First-principles data

* GdRhPt (Imma): r²SCAN worst-axis ρ0λ 13.3 ×10⁻¹⁶ Ω m², current spin polarization 4 %
* MgPt5Al2 (I4/mmm): r²SCAN (remark: metallic, and in good metals electrons carry most of the heat) bulk modulus divided by modulus of rigidity 2.51, longitudinal wave velocity 4.52 km/s, S-wave velocity VS 2.31 km/s, vm 2.59 km/s, Debye temperature TD 313 K, κL,min 0.84 W/(m K)
* PtNi3Te8 (C2/m): r2SCAN+rVV10 partial DOS of Ni 3d states at EF per eV and Ni atom 0.64, partial DOS of Pt 5d states at EF per eV and Pt atom 0.22, partial DOS of Te 5s states at EF per eV and Te atom 0.030, partial DOS of Te 5p states at EF per eV and Te atom 0.44
* AlPdLa (Pnma): r²SCAN ΔHf -0.84 eV/atom
* MgMn2Sb4O12 (P1), 121Sb Mössbauer spectrum: r²SCAN mean isomer shift δ with respect to InSb 3.62 mm/s
* KNa2Tl3Br6 (C2/m): r2SCAN+rVV10 electron effective mass for density of states calculations 1.4 m_e, electron effective density of states (Nc) at 300 K 4.1e+19 cm⁻³, energy distance from the lowest conduction band to the next 0.21 eV, mh* 0.99 m_e, effective hole mass for density of states calculations 1.1 m_e, effective density of states in the valence band at 300 K 3e+19 cm⁻³
* Pd2MgSi (Pnma): r²SCAN imaginary dielectric function ε2 (interband only) at 0.5 eV 52, imaginary dielectric function ε2 (interband only) at 0.75 eV 50, imaginary dielectric function ε2 (interband only) at 1 eV 34, imaginary dielectric function ε2 (interband only) at 1.25 eV 23, imaginary dielectric function ε2 (interband only) at 1.5 eV 19, imaginary dielectric function ε2 (interband only) at 2 eV 17
* Mn3OF5 (Cmmm): r2SCAN+U ΔHf -2.74 eV/atom
* HgNa2K2P2 (R-3m): HSE calculated Eg (direct) 1.68 eV, calculated E_gap with SO coupling 1.66 eV, calculated spin-orbit-corrected direct band-gap energy 1.66 eV
* Pt8LaSr3 (R3m): r²SCAN partial DOS of Sr 4d states at EF per eV and Sr atom 0.48, partial DOS of La 5d states at EF per eV and La atom 0.97, partial DOS of La 4f states at EF per eV and La atom 0.089, partial DOS of Pt 5d states at EF per eV and Pt atom 0.64
* Hf2TiNiPd3As4 (Pm): r²SCAN partial DOS of Hf 5d states at EF per eV and Hf atom 0.096, partial DOS of Ti 3d states at EF per eV and Ti atom 0.25, partial DOS of Ni 3d states at EF per eV and Ni atom 0.13, partial DOS of Pd 4d states at EF per eV and Pd atom 0.050, partial DOS of As 4s states at EF per eV and As atom 0.003, partial DOS of As 4p states at EF per eV and As atom 0.057
* IrSc3Y3Si2 (P-62m): r²SCAN unscreened intraband plasma energy 1.76 eV, minimum principal-axis bare plasma energy ħω_p,min 1.51 eV, position of the lowest plasmon resonance 14.25 eV, solar absorptance αs (opaque) 49 %, visible transmittance T_vis at a film thickness of 10 nm 35 %, hyperbolic spectral bandwidth Δ(ħω) 0.00 eV
* CsFeBP2O9H (P2_1/c): r2SCAN+U ΔHf -2.34 eV/atom
* Hf2CTe (P63/mmc): r²SCAN reflectivity (450 nm) 35 %, reflectivity (550 nm) 45 %, reflectivity (633 nm) 51 %, reflectivity (650 nm) 51 %
* orthorhombic CoSmO3: r2SCAN+U mh* along a 4.1 m_e, effective mass of holes in the b direction 4.5 m_e, hole effective mass along the c axis 8.5 m_e
* Ruddlesden-Popper Al2Sm2SrO7: r²SCAN EFG tensor eigenvalue Vzz for Sr 4.31 ×10²¹ V/m², η of the EFG at Sr 0.00, Sr quadrupolar coupling constant CQ (absolute value) 31.8 MHz, maximum strontium nuclear quadrupole resonance (NQR) frequency 5.30 MHz, EFG tensor eigenvalue Vzz for Al 1.61 ×10²¹ V/m², η of the EFG at Al 0.00